P42/nmc tetragonal Hf0.5Zr0.5O2, Y on 6.25% of cation sites, compensating O vacancies on 1.56% of O sites, epitaxial constraint: polar phase (001), biaxial strain 0%, orientation of lowest energy for this phase, 1 SQS, Hf15Zr15Y2O63 by r2SCAN+rVV10 (remark: the tetragonal cell is distorted, and is tetragonal only on average) => cell volume per cation 33.87 Å³, mean biaxial stress (tension positive) 1.3 GPa
gaseous WH2Cl⁺, triplet, cation of: chlorodihydridotungsten by PBE0-D3(BJ)//ωB97X-D3(BJ) (remark: the singlet is spin-contaminated, so the true gap is probably about twice this) => triplet-to-singlet electronic energy change 0.34 eV
low-density a-InGaZnO4 model with ρ = 5.53 g·cm⁻³, Zn atom (bonded to 4 O; 3.48 Å from the defect) at an O vacancy (charge +2; the missing O was bonded to 1 In, 2 Ga and 1 Zn; nearest metals In at 2.4 Å, Ga at 2.5 Å, Zn at 2.5 Å, Ga at 2.7 Å and Ga at 3.3 Å) by r2SCAN meta-GGA (remark: such values missed their lab check; a learned potential made the glass) => ⁶⁷Zn C_Q 30.1 MHz, quadrupolar asymmetry parameter η_Q 0.53
AlOF in amorphous form, reaction Al* + 3 F* + 2 SiCl4(g) → Al vacancy + AlFCl2(g) + 2 SiFCl3(g) at a top Al atom (originally bonded to 4 F and 2 O), 1.39 nm² supercell with the surface rebuilt by rev-vdW-DF2//r2SCAN+rVV10 (remark: r2SCAN+rVV10 missed its lab check on which materials etch; one site of one small amorphous model) => energy change of the overall reaction per etched atom 4.19 eV
an N vacancy near the interface of SiO2 on the polar faces of GaN, 1.3 Å into the GaN from interface 1, the Ga face, (0001), of GaN against SiO2, at a site bonded to 4 Ga by HSE06 hybrid DFT (remark: one site in one model; the defect moves or rebonds away from this site; includes a wider rearrangement of the stack; not converged with the cell's size; this method missed its lab check) => +3/+1 CTL relative to the GaN VBM 1.79 eV, trap level (+3/+1) below E_C of GaN 1.42 eV, thermodynamic transition level ε(+3/+1) relative to the valence band maximum of amorphous SiO2 2.83 eV, conduction band minimum of amorphous SiO2 minus the (+3/+1) charge transition level 4.65 eV
zinc-blende-type AlN alloyed with In at a cation fraction of 33.3%, zero stress, one Al32In16N48 special quasirandom structure (SQS) by DFT (PBEsol) (remark: not checked against measurements) => energy relative to the wurtzite-type (B4) structure 15.4 meV per formula unit
amorphous Si3N4 with one added In atom, net charge +3, Fermi energy at midgap, cell average over ground-state sites by DD-PBE0 on r2SCAN geometries (remark: not checked against measurements; a learned potential made the glass; the guest binds to a flaw of the glass in some cells) => incorporation energy relative to an isolated In atom 1.30 eV
rutile SnO2, C on the O site (C(O)), charge +2, C1 symmetry, local vibrational mode: the highest of 3, mainly a stretch of O-C by HSE06 at r2SCAN's lattice (remark: its lab check passed, but had no case like this) => ω_harm 1451 cm^-1
Si(100)-(2×1):H with one H per dimer atom, etch step (*Si)2(*SiH)Si(OCH3) + H2O(g) → (*Si)2Si(OCH3)(OH) + *SiH2 (H2O breaking the Si-Si dimer bond), lateral cell size: 1.18 nm² by HSE06-D3(BJ)//r2SCAN+rVV10 (remark: its k-points omit Γ, so the gap may be too wide) => calculated band gap of the thin slab before the reaction step, including surface states 2.08 eV, highest occupied level of the slab relative to the vacuum level before reaction -5.47 eV, vacuum-aligned LUMO level of the starting slab -3.39 eV, calculated band gap of the thin slab at the transition state, including surface states 2.10 eV, calculated thin-slab band gap including surface states with the products adsorbed 2.15 eV
gas-phase reaction Ge(hmds)2 + H2O → Ge(hmds)(OH) + SiMe3(NHSiMe3), hmds: bis(trimethylsilyl)amido by ωB97M-V//PBE0-D3(BJ) (remark: not checked against measurements; the barrier from the reactants' complex may be much higher) => enthalpy of activation, ΔH‡, at T = 298 K for a single step, with separated reactants as the zero of enthalpy 12.7 kJ mol⁻¹, single-step Gibbs energy of the transition state relative to separated reactants at 298 K and 1 bar 62 kJ mol⁻¹, single-step Gibbs energy of the transition state relative to separated reactants at 500 K and 1 bar 96 kJ mol⁻¹, single-step Gibbs energy of the transition state relative to separated reactants at 700 K and 1 bar 129 kJ mol⁻¹
B4C [Cm], Fe in an interstitial position (Fe(i)) by DD-RSH-CAM (remark: a lower state may be missing; less sure for a partly filled d or f shell; this method missed its lab check) => ε(2+/1+) − E_v 1.17 eV, E_c − ε(2+/1+) 2.85 eV, ε(1+/0) − E_v 2.64 eV, E_c − ε(1+/0) 1.38 eV, ε(0/1−) − E_v 3.53 eV, E_c − ε(0/1−) 0.49 eV
the gas-phase dissociative ionization e⁻ + GaF(OH) → GaF + OH⁺ + 2 e⁻ by r2SCAN-D4//ωB97X-D3(BJ) (remark: not checked against measurements) => E_th (thermochemical, 0 K) 15.02 eV
a-Si3N4 with 4.3 NH2/nm² and 4.3 NH/nm², reaction [CH3O3S]* + Hf(NMe2)4 → NMe2* + [CH3O3S]Hf(NMe2)3 (Hf(NMe2)4 = tetrakis(dimethylamido)hafnium) at a full inhibitor layer of methanesulfonic acid (bound by MeSO3H + NH2* → CH3SO3* + NH3; 3.4 per nm²), lateral cell area 1.16 nm², under 10 Pa of gas by transition-state theory on ωB97M-V//r2SCAN+rVV10 (remark: not checked against measurements; a higher saddle may lie on the way; an unconfirmed saddle; its edge-sharing tetrahedra may be unusually reactive; one patch of a glass that a learned potential made; the slab has a lower form; with estimated vibrations) => log10 of net reaction events per site per second at 150 °C, disregarding competing reactions -39.9, log10 of net reaction events per site per second at 250 °C, disregarding competing reactions -33.6, log10 of net reaction events per site per second at 350 °C, disregarding competing reactions -29.3
substitutional Mg at a site 2.3 Å below the Pt(111) surface by BEEF-vdW on rescaled rev-vdW-DF2 geometries (remark: the same calculation in rev-vdW-DF2 missed its lab check on pure metals) => E_sub (Mg replacing Pt, solid Mg and Pt as references) -2.68 eV, segregation energy relative to the equivalent site 4.6 Å below the surface (negative if this site is favored) -0.22 eV
gas-phase dissociative electron attachment e⁻ + SnH2(OMe)2 → SnH(OMe)2 + H⁻ by PBE0-D3(BJ)//ωB97X-D3(BJ) (remark: not checked against measurements) => E_th (thermochemical, 0 K) 2.34 eV
clean Co(0001), surface Co atom (bonded to H and 9 Co; level with the adsorbate-free surface's top heavy atom; one of 2 alike) beside reacted trisilylamine (split into H8NSi3 (on Co) and H (on Co)), surface concentration Γ = 1.19 nm⁻² by RPBE ΔSCF on r2SCAN+rVV10 geometries (remark: its lab check passed, but had no case like this; its calibration, in a metal, may not carry over; other products may be lower; about the mean of a spin-split line) => Co 2p3/2 BE (vs. E_F, one-point calibration to experiment) 778.14 eV
dried non-crystalline SiO2 with strained, surface-exposed Si and free OH at an areal density of 1.4 nm⁻², Cl atom (in Cl5Ta; bonded to Ta; Cl-Ta 2.32 Å; one of 3 alike) of reacted TaCl5 (inserted into a surface Si-O bond), surface concentration Γ = 0.69 nm⁻² by HSE06 ΔSCF on r2SCAN+rVV10 geometries (remark: not checked against measurements; one small patch, and a learned potential made the glass; the surface is metastable, as it has a lower form; other products may be lower) => Cl 2p3/2 core-level shift vs. the mean of the non-equivalent Ta-bonded Cl sites in gaseous TaCl5 -1.51 eV
initially bare α-Al2O3(0001) slab carrying 7.3 adsorbed HCl per nm², in-plane supercell area: 1.37 nm2 by r2SCAN+rVV10 (remark: a rebuilt layer, which a real surface needn't reach; from a provisional projection) => initial-state average ICOHP of the back bonds to Al left unbroken, for surface O that gains 1 added H neighbors -5.69 eV, final-state average ICOHP of the unbroken back bonds to Al of surface O atoms having 1 added H neighbors -4.33 eV
In-Ga-Zn oxide (amorphous, 4:2:3 metal atomic ratio), O atom (bonded to 1 In, 1 Ga and 1 Zn; 2.51 Å from the defect) at an O vacancy (charge +2; the missing O was bonded to 2 In, 1 Ga and 1 Zn; nearest metals Zn at 1.8 Å, Ga at 2.5 Å, In at 2.6 Å, In at 2.7 Å and Zn at 3.5 Å) by r2SCAN meta-GGA (remark: not checked against measurements; a learned potential made the glass; the structure isn't a minimum in HSE06; without the cell's charged background, about 0.2 eV higher per unit of positive charge; with the core hole its sign may differ) => initial-state chemical shift of the O 1s binding energy from its mean in the defect-free film 0.04 eV, initial-state O 1s core-level shift (CLS) from the same atom's binding energy in the pristine structure 0.36 eV
V_Ru in a-Ru37Ta37N26, avg. over sites by RPBE on r2SCAN geometries (remark: not checked against measurements; a learned potential made the glass; only 2 sites gave a value; sites were chosen for an easy hop of the host's atom) => barrier for a nearby ruthenium atom to jump into the vacant site 1.35 eV
RhSi [P213], Si excess of 0.2 at.% by PBEsol + dilute-defect thermodynamics (remark: the same calculation in r2SCAN missed its lab check on diffusion in compounds) => effective diffusion activation energy at 300 °C, Rh-site vacancy mechanism, E_f + E_m 2.87 eV, effective diffusion activation energy at 300 °C, Si-site vacancy mechanism, E_f + E_m 3.44 eV, Q_eff (300 °C, Rh antisite-vacancy pair, formation + migration) 8.05 eV, total effective activation energy Q for diffusion by Rh_i at 300 °C, sum of interstitial formation and migration terms 6.69 eV, total effective activation energy Q for diffusion by Si_i at 300 °C, sum of interstitial formation and migration terms 4.48 eV
an O vacancy in amorphous Ga-Zn oxide (Ga:Zn = 1:2), 156-atom sample no. 1 by HSE06 + transition-state theory with r2SCAN prefactors (remark: a learned potential made the glass; not checked against measurements) => base-10 logarithm of the defect diffusivity in cm²/s at 100 °C in the +2 charge state -20.9, base-10 logarithm of the defect diffusivity in cm²/s at 200 °C in the +2 charge state -16.7, base-10 logarithm of the defect diffusivity in cm²/s at 300 °C in the +2 charge state -14.1, base-10 logarithm of the defect diffusivity in cm²/s at 400 °C in the +2 charge state -12.2
MoN [Pnma], Ru on the Mo site (Ru(Mo)) by optB86b-vdW on r2SCAN geometries (remark: not checked against measurements; the perfect host can distort, which makes this less sure) => Ru impurity formation energy, referenced to bulk Ru and bulk Mo 1.88 eV
decomposition of chemisorbed or physisorbed CH3CH2CHC to surface-bound CH3CHCHC and H on Al/Rh-terminated RhAl(110) by optB88-vdW//rev-vdW-DF2 (remark: not checked against measurements) => reaction energy at infinite separation of the adsorbed species 0.22 eV